CoTaSi (space group Pnma), Nb_Ta defect, 1 out of 8
functional: DFT-r2SCAN
energy of substitution: -0.06 eV

Os₂YSi₂ (space group I4/mmm), (100) facet, 4.1 Å thick film
functional: vdW-DF3-opt1
remark: doubtful: it includes the strain energy of another functional's geometry
γ_surf: 2.53 J/m^2